Simulation summary

- α-cristobalite SiO2(101) with 4.9 single silanols per nm², C atom (in C2F4; bonded to 2 F and C, and to Si of the surface) of reacted C2F4 (turned into C2HF4O (with OH from the slab, on Si)), coverage 0.61 per nm²: HSE06 ΔSCF on r2SCAN+rVV10 geometries (remark: not checked against measurements; other products may be lower) core-level C 1s binding-energy shift (relative to C bonded to 2 F and C in gaseous C2F4) -1.49 eV